Calculated properties

A sheet of HBiSe2O6 in Cc (2 layers) was studied in DFT (LDA), where its direction-averaged hole mass m_h (harmonic mean) equals 2.511 mₑ.